Simulation summary

Zn<sub>8</sub>Mg<sub>2</sub>Se<sub>2</sub>TeS<sub>7</sub> (space group Pm, monoclinic) by HSE06 -> hole conductivity effective mass (directional harmonic mean) 0.400 m_e
ordered AlP<sub>0.5</sub>Sb<sub>0.5</sub> (space group Pmc2<sub>1</sub>, orthorhombic), (010) surface, 14.2 Å thick film by PBEsol -> electron affinity χ 4.21 eV
CsGeBiBr<sub>6</sub> (space group P312, trigonal), (11-20) surface, 10.9 Å thick film by PBEsol -> electron affinity χ 3.61 eV
Co<sub>2</sub>Mn (space group Cmcm, orthorhombic), (001) surface, 7.8 Å thick film by PBEsol (remark: doubtful) -> surface energy 3.08 J/m^2